| Crystal | Symmetry | Case | Theory | Remark | Result |
|---|---|---|---|---|---|
| Ga2AsP(001) (P-4m2) [zincblende (100)] on a Bi2GeO5(100) (Cmc21) substrate | - | - | r2SCAN+rVV10 with HSE06 band edges | this method missed its lab check | valence band offset ΔEv (positive if lower in Bi2GeO5) 2.53 eV; conduction band offset ΔEc (positive if lower in Bi2GeO5) 0.86 eV |
| LaSiBO5 stillwellite | P31, #144 | Al_Si, at the defect's most favorable μ limit | r2SCAN with HSE06 band edges | further charges may be stable | defect formation energy at mid-gap -0.43 eV |
| Zr2N2Se | P63/mmc, #194 | p-type carriers | HSE06 + spin-orbit coupling | - | Seebeck coefficient S at T = 600 K and doping concentration 1e+18 cm⁻³ 561 uV/K; Seebeck coefficient S at T = 600 K and doping concentration 1e+19 cm⁻³ 365 uV/K; Seebeck coefficient S at T = 600 K and doping concentration 1e+20 cm⁻³ 183 uV/K; Seebeck coefficient S at T = 600 K and doping concentration 1e+21 cm⁻³ 71 uV/K |
| RuIrGaAl | Pmmm, #47 | Ir-193 Moessbauer spectrometry | r2SCAN | - | iridium quadrupole splitting Δ 1.84 mm/s; main component Vzz of the EFG tensor at Ir 11.8 ×10²¹ V/m²; ηQ(Ir) 0.30 |
| ZnS | P3m1 | holes | r2SCAN + spin-orbit coupling | - | Seebeck coefficient S at T = 300 K and doping concentration 1e+18 cm⁻³ 563 uV/K; Seebeck coefficient S at T = 300 K and doping concentration 1e+19 cm⁻³ 368 uV/K; Seebeck coefficient S at T = 300 K and doping concentration 1e+20 cm⁻³ 191 uV/K; Seebeck coefficient S at T = 300 K and doping concentration 1e+21 cm⁻³ 63 uV/K |
| YNbNi10 | Pmmm, #47 | - | r2SCAN + spin-orbit coupling | - | m_orb(Y) for M ∥ c -0.004 Bohr magnetons; orbital magnetic moment of yttrium with spins along the b axis -0.003 Bohr magnetons |
| HoOs2Si2 | I4/mmm | - | r2SCAN | - | main component Vzz of the EFG tensor at Os 17.9 ×10²¹ V/m²; ηQ(Os) 0.00; magnitude of e²qQ/h at the Os site 373 MHz; Os NQR frequency ν_NQR (highest line) 186 MHz |
| orthorhombic-I ZrO2 | Pbca, #61 | Nb_Zr | r2SCAN with HSE06 band edges | - | donor level (+1/0) above Ev 4.07 eV; donor level (+1/0) below Ec 1.31 eV; acceptor level (0/-1) below Ec 0.93 eV |
| Ba4IrSe | C2/m, #12 | - | r2SCAN+rVV10 | - | main component Vzz of the EFG tensor at Ir 12.2 ×10²¹ V/m²; ηQ(Ir) 0.31; magnitude of e²qQ/h at the Ir site 241 MHz; Ir NQR frequency ν_NQR (highest line) 122 MHz |
| CsHgRuBr6 | C2, #5 | - | r2SCAN+rVV10 shifted to the HSE06 gap | - | direct absorption coefficient at 589 nm 13 per μm |
| Ca6HfO8 | Fm-3m, #225 | Hf_Ca | r2SCAN with HSE06 band edges | - | acceptor level (0/-1) below Ec 0.31 eV |
| DyIrGe | Pnma, #62 | - | r2SCAN | - | main component Vzz of the EFG tensor at Ir 14.0 ×10²¹ V/m²; ηQ(Ir) 0.89; magnitude of e²qQ/h at the Ir site 275 MHz; Ir NQR frequency ν_NQR (highest line) 155 MHz |
| Cu6FeTiSe8 | P-42m, #111 | - | r2SCAN + spin-orbit coupling | - | magnetocrystalline anisotropy constant 0.19 MJ/m³; magneto-crystalline anisotropy energy E_MCA 0.42 meV per magnetic atom |
| TiIrAu | C2/m, #12 | - | r2SCAN | - | magnitude of e²qQ/h at the Ir site 302 MHz; Ir NQR frequency ν_NQR (highest line) 151 MHz; main component Vzz of the EFG tensor at Au 9.25 ×10²¹ V/m²; ηQ(Au) 0.77; magnitude of e²qQ/h at the Au site 122 MHz; Au NQR frequency ν_NQR (highest line) 66.9 MHz |
| AgAsO3 | C2/m, #12 | - | GW (G0W0 from r2SCAN) | - | theoretical min. direct gap 2.60 eV; quasiparticle renormalization factor Z at the VBM 0.77; CBM quasiparticle weight Z 0.82; theoretical band gap with SOC 2.58 eV; theoretical Eg^dir (with SOC) 2.58 eV |
| Be2GeSiN4 | I-4 | - | r2SCAN | signs depend on the cell's orientation | ionic Pockels coefficient r51 0.04 pm/V; ionic Pockels coefficient r63 -0.46 pm/V; ionic Pockels coefficient r13 -0.01 pm/V; ionic Pockels coefficient r41 -0.54 pm/V |